First-principles data

At the rev-vdW-DF2//r2SCAN+rVV10 level, the reaction Sc* + 3 F* + 3 Al(CH3)3(g) → Sc vacancy + Sc(CH3)3(g) + 3 AlF(CH3)2(g) at a top Sc atom (originally bonded to 6 F) on ScF3 (100) facet at its site of sixfold coordination (1.62 nm² surface cell) (remark: r2SCAN+rVV10 missed its lab check on which materials etch; includes a rearrangement of the surface; the vacancy's form may be peculiar to r2SCAN+rVV10) shows an energy change of the overall reaction per etched atom of 6.04 eV. At the HSE06 on r2SCAN geometries level, GaAs (F-43m) with Sn on 3.7% of the Ga sites (8.1×10²⁰ cm⁻³) (periodic array of neutral dopants, at the undoped r2SCAN lattice, no spin-orbit coupling) (remark: not checked against measurements) shows a change in energy on doping of the lowest level arising from the conduction band edge splitting of -0.139 eV, a spectral weight of the lowest CBM-derived level of 91 %, a dopant-induced shift of the second-lowest CBM sublevel of 0.265 eV and a Bloch spectral weight of the next-to-lowest level of the split CB edge of 8 %. According to transition-state theory on ωB97M-V//r2SCAN+rVV10, bis(ethylcyclopentadienyl)ruthenium adsorbed on a full inhibitor layer of hexamethyldisilazane (bound by SiMe3(NHSiMe3) + H* → SiC3H9* + SiC3H11N; 0.7 per nm²) on methylated amorphous SiO2 with 2.8 × 10¹⁴ Si-CH3/cm² and 1.4 × 10¹⁴ OH/cm² (SiOCH model) (supercell area 1.45 nm², p_gas = 10 Pa) (remark: not checked against measurements; one patch of a glass that a learned potential made; the slab may have a lower form; with estimated vibrations) has a log10(equilibrium coverage) of the molecularly adsorbed species at 250 °C, as a fraction of sites and with reactions neglected of -7.2. According to optB88-vdW//rev-vdW-DF2, the reaction SiCH3* → CH3* + Si* on Si-terminated IrSi(011) (axes b < a < c) (remark: the same calculation in rev-vdW-DF2 missed its lab check) has an activation energy (E_a) relative to the adsorbed reactant state of 1.18 eV. At the HSE06 on r2SCAN geometries level, an In atom (neighbours O at 2.10, 2.15, 2.16, 2.24, 2.25 and 2.61 Å; nearest metal Zn at 3.07 Å; 4.89 Å from the defect) at an O vacancy (charge +1; the missing O was bonded to 1 In and 2 Zn; nearest metals In at 1.4 Å, Zn at 2.5 Å, Zn at 2.8 Å, In at 3.0 Å and Zn at 3.2 Å) in amorphous In-Ga-Zn oxide (In:Ga:Zn = 2:1:3) (remark: a learned potential made the glass; this form is never the stable one in HSE06) shows a s contribution to the local spin moment in the PAW sphere of 0.002 electrons, a p component of the local spin magnetization in the PAW sphere of 0.001 electrons and a d-projected spin population within the atomic PAW sphere of 0.000 electrons. At the ωB97M-V//r2SCAN+rVV10 level, HNMe2 adsorbed on a free monolayer of MoS2 (coverage 0.72 per nm², intact) (remark: not checked against measurements) shows a binding energy to the surface (negative if bound) of -0.43 eV. According to RPBE + dilute-defect thermodynamics with r2SCAN vibrations, a Si self-interstitial in orthorhombic Ni2Si (Pnma, no. 62) (Si-Si dumbbell on the Si site, approximately along ⟨201⟩) (remark: not checked against measurements) has a log10 of the equilibrium defect site fraction (per lattice site) at 400 °C, on-stoichiometry of -28.8, a base-10 logarithm of the equilibrium number of defects per lattice site at 400 °C in off-stoichiometric material with 0.2 at.% excess nickel of -31.4 and a base-10 logarithm of the equilibrium number of defects per lattice site at 400 °C in off-stoichiometric material with 0.2 at.% excess silicon of -21.1. At the ωB97M(2) with measured sublimation enthalpies level, the reaction Mo((CH3)3CN)2(N(CH3)2)2(g) + 8/3 O3(g) → Mo(s) + 2 CH3C(CH2)CH3(g) + 4 CO2(g) + 7 H2(g) + 2 N2(g) (remark: the same calculation in ωB97M-V missed its lab check) shows a change in enthalpy on reaction, ΔH, at 298 K of -19.97 eV. At the transition-state theory on ωB97M(2)//PBE0-D3(BJ) level, the gas-phase reaction Se(OMe)2 → SeH(OMe) + HCHO (remark: not checked against measurements) shows a decadic logarithm of k∞ in s⁻¹ at a temperature of 200 °C of -9.3, a decadic logarithm of k∞ in s⁻¹ at a temperature of 300 °C of -5.4 and a decadic logarithm of k∞ in s⁻¹ at a temperature of 400 °C of -2.6. According to LC-ωPBE-D3(BJ)/SMD//B3LYP-D4, H2SO4-promoted Si–N hydrolysis of the silicon nitride model cluster Si(NH2)3-NH2 in water (1 M pre-complexed etchant, +3 explicit H2O, associative route) (remark: this method missed its lab check; the change with temperature is unreliable; ωB97M-V's Si-N barriers are far below those from measured etch rates) has a decadic logarithm of the Eyring–Polanyi rate per bond in s⁻¹ at 80 °C with the pre-formed etchant complex at 1 mol dm⁻³ of 5.4 and a decadic logarithm of the Eyring–Polanyi rate per bond in s⁻¹ at 160 °C with the pre-formed etchant complex at 1 mol dm⁻³ of 7.0. According to r2SCAN with semicore states, an In atom (bonded to 4 O at 1.99 to 2.14 Å) in InGaZnO4 in a low-density amorphous state at 5.24 g/cm³ (pristine structure from quench run 3) (remark: such values missed their lab check, which had only other elements; a learned potential made the glass) has a C_Q(¹¹⁵In) of -315 MHz. At the r2SCAN-D4//ωB97X-D3(BJ) level, the gas-phase electron-impact dissociative ionization CrOF4 + e⁻ → O⁺ + CrF4 + 2e⁻ (remark: not checked against measurements) shows a thermochemical onset at 0 K of 16.37 eV. According to transition-state theory on HSE06-D3(BJ)//r2SCAN+rVV10 with a ωB97M-V cluster correction, the etch step (*Ge)2(*GeH)GeF + HCl(g) → (*Ge)2GeClF + *GeH2 (HCl breaking the Ge-Ge dimer bond) on germanium (100) surface in the 2×1 reconstruction with one hydrogen atom at each end of every dimer (1.28 nm² surface cell) (remark: r2SCAN+rVV10 missed its lab check on barriers) has a base-10 logarithm of the reaction rate in s⁻¹ per unoccupied site, starting from the gaseous reactant at 1 Torr and 25 °C of -18.9, a base-10 logarithm of the reaction rate in s⁻¹ per unoccupied site, starting from the gaseous reactant at 1 Torr and 250 °C of -9.3, a base-10 logarithm of the reaction rate in s⁻¹ per unoccupied site, starting from the gaseous reactant at 1 Torr and 600 °C of -4.0, a log₁₀[k(25 °C)/s⁻¹] for reaction from the adsorbed complex of -14.6, a log₁₀[k(250 °C)/s⁻¹] for reaction from the adsorbed complex of -2.9 and a log₁₀[k(600 °C)/s⁻¹] for reaction from the adsorbed complex of 3.3. According to HSE06 on r2SCAN geometries, an O atom (bonded to 2 In and 1 Ga at 1.86 to 2.10 Å) in amorphous In-Ga-Zn-O (In:Ga:Zn = 4:2:3) (pristine structure from quench run 3) (remark: such values missed their lab check; a learned potential made the glass) has an electric quadrupole coupling constant C_Q of the O-17 nucleus of 6.60 MHz. According to transition-state theory on rev-vdW-DF2//r2SCAN+rVV10, the reaction N-H* + MoO2Cl2 → N-MoO2Cl* + HCl at a full inhibitor layer of CF3COOH (bound by CF3COOH + NH2* → C2O2F3* + NH3; 3.4 per nm²), less one molecule per cell, on amorphous Si3N4 film surface with NH2 and NH site densities of 4.3 and 4.3 nm⁻², respectively (supercell area 1.16 nm², p_gas = 10 Pa) (remark: not checked against measurements; its edge-sharing tetrahedra may be unusually reactive; one patch of a glass that a learned potential made; the slab has a lower form; with estimated vibrations) has an E_a(from adsorbed state, 400 °C) in the Arrhenius rate law of 1.11 eV, a decadic logarithm of the rate coefficient in s⁻¹ for reaction out of the adsorbed state at 400 °C of 4.9, a decadic logarithm of the reverse reaction rate constant, k in s⁻¹, at 400 °C of 12.8 and a base-10 logarithm of the reactive sticking coefficient, 400 °C of -7.2. At the scalar-relativistic PBE0 level, an isolated pair of neutral Mg and Mo atoms (lowest electronic state found, head-on collision, by centre-of-mass energy) (remark: not checked against measurements) shows a r_min(E = 1000 eV) of 0.501 angstrom and a r_min(E = 3000 eV) of 0.3297 angstrom.